{"compound": "Ca5CdO6", "space_group": "Cm, No. 8", "system": "+1.5% uniaxial strain along [100], other dimensions held", "method": "DFT-PBEsol", "elastic strain energy [meV/atom]": 1.889, "σ (uniaxial, tension positive) [GPa]": 2.519}
{"compound": "LiInBr4", "space_group": "Cmmm, No. 65", "method": "PBE+D3(BJ)", "remark": "without LO-TO splitting", "highest-frequency Γ mode without LO–TO splitting [cm-1]": 293}
{"compound": "Sr3CrN3", "space_group": "P63/m, No. 176", "system": "+2% uniaxial strain along [0001]", "method": "DFT (LDA)", "near-Fermi-level density of states (DOS, window half-width ≈ 0.4 eV) [states/eV per atom]": 0.312}
{"compound": "perovskite KZnF3", "system": "-1% uniaxial strain along [001]", "experiment": "unstrained KZnF3 (cubic perovskite, Pm-3m): density 4.024 g/cm³ (295 K, X-ray density)", "method": "DFT-PBEsol", "ρ [g/cm^3]": 4.030, "mean distance to the closest neighbouring atom [Å]": 2.189, "shortest F–neighbor distance in the first coordination shell [Å]": 2.009, "maximum distance from F to its first-shell neighbors [Å]": 2.035, "mean transverse strain ε_trans [%]": 0.279}